First-principles data

α-cristobalite SiO2(101) with 4.9 single silanols per nm², band of the antisymmetric deformation of CH3 bonded to C (mixed with the scissor of CH2 bonded to C and N; 2 modes per cell) at the reacting site before the step O-Hf(NEtMe)(OH)2* + H2O → O-Hf(OH)3* + HNEtMe (earlier: Hf(NEtMe)4 binds at O-H and loses NEtMe as HNEtMe, then H2O replaces the grafted group's NEtMe with OH, releasing HNEtMe (twice)), 1.6 nm² cell; rev-vdW-DF2 (remark: not checked against measurements); IR intensity per cell with the field normal to the surface 1.2 km/mol